At the r2SCAN+U shifted to the HSE06 gap level, CaCr2O4 (Pnma) shows an onset of direct absorption at 1 per μm of 4.69 eV, a calculated onset above band gap of 0.02 eV, an onset of direct absorption at 10 per μm of 5.03 eV, a direct absorption at 589 nm of 0.00 per μm and an efficiency of an ideal solar cell 0.5 μm thick by direct absorption of 0.0 %.
At the r²SCAN level, BaCaSi (No. 189) shows an interband ε2 (3 eV) of 12 and an interband ε2 (5 eV) of 4.2.